[PET-OMat-S (machine-learned potential)] Cu2ZnSnSe4 [Aem2, #39]: energy relative to the I-4 order = 54.30 meV/atom